Calculated properties

According to r2SCAN+rVV10, Bi₂BrI₄La in No. 11 has an energy of formation of -1.12 eV/atom.